RPBE run on Ge, pair made of a single vacancy and a substitutional P dopant (VGe–PGe), C_3v configuration in the -3 charge state, lattice constants fixed at measured values finished: ⟨d(P–Ge)⟩ (defect P, 3 neighbors, 64-site cell, 1 k-point) = 2.395 Å